r²SCAN+U run on BaAg2MnV2O8 (P-3) (remark: the magnetic order is undecided) finished: magnetic moment per atom = 0.4 μB/atom
DFT (r2SCAN) run on ordered MgSn0.5Ge0.5P2 (I-4) finished: magnetic moment per atom = 0.0 μB/atom